Simulation summary

At the rVV10 level, a two-dimensional (2D) nanosheet of SnPbO2 in Pmm2 (1L) shows an enthalpy of formation of -1.2 eV atom⁻¹.
According to DFT-PBEsol, KInSe2 in I-42d has an enthalpy of formation of -0.8 eV atom⁻¹.